Computed values

According to r2SCAN, a neutral oxygen vacancy in Sr3MoO6 (space group #148) (in the oxygen-rich limit) has a formation energy E_f of 5.19 eV.

According to r2SCAN, a neutral lanthanum vacancy in CaLa2Mg3Ag3As6 (space group #157) (in the lanthanum-rich limit) has a formation energy E_f of 6.29 eV.

According to HSE06, a neutral oxygen vacancy in thortveitite-type indium disilicate (in the oxygen-rich limit) has a formation energy E_f of 5.23 eV.

At the r2SCAN level, a neutral selenium vacancy in Pd3Se2 (space group #155) (in the selenium-rich limit) shows a formation energy E_f of 2.75 eV.